{"compound": "CoCuAl6Te2", "space_group": "P4mm", "method": "r2SCAN+rVV10, from the Fermi surface", "mean intraband plasma frequency [eV]": 3.28}
{"compound": "Mo6PbS8 Chevrel phase", "method": "r2SCAN, from the Fermi surface", "mean intraband plasma frequency [eV]": 1.21}
{"compound": "rhombohedral HfMgH4", "space_group": "R-3m", "method": "r2SCAN, from the Fermi surface", "mean intraband plasma frequency [eV]": 4.47}
{"compound": "orthorhombic CoTaB2", "space_group": "Pnma", "method": "r2SCAN, from the Fermi surface", "mean intraband plasma frequency [eV]": 1.94}
{"compound": "LuB2C", "space_group": "Pbam", "method": "r2SCAN+rVV10, from the Fermi surface", "mean intraband plasma frequency [eV]": 4.19}
{"compound": "hexagonal ordered YHg0.5Zn1.5", "space_group": "P6/mmm", "method": "r2SCAN+rVV10, from the Fermi surface", "mean intraband plasma frequency [eV]": 4.70}
{"compound": "orthorhombic Ga5Zr11", "space_group": "Amm2", "method": "r2SCAN, from the Fermi surface", "mean intraband plasma frequency [eV]": 1.82}
{"compound": "Co2GeSi", "space_group": "P21", "method": "r2SCAN, from the Fermi surface", "mean intraband plasma frequency [eV]": 0.93}
{"compound": "CsW4S8", "space_group": "P-1", "method": "r2SCAN+rVV10, from the Fermi surface", "mean intraband plasma frequency [eV]": 1.55}
{"compound": "ThMn2Fe3", "space_group": "P6mm", "method": "r2SCAN, from the Fermi surface", "mean intraband plasma frequency [eV]": 2.15}
{"compound": "monoclinic NiW2TiB3", "space_group": "C2/m", "method": "r2SCAN+rVV10, from the Fermi surface", "mean intraband plasma frequency [eV]": 3.19}
{"compound": "tetragonal Al2Pt3Ir2P", "space_group": "P-42m", "method": "PBE, from the Fermi surface", "mean intraband plasma frequency [eV]": 2.26}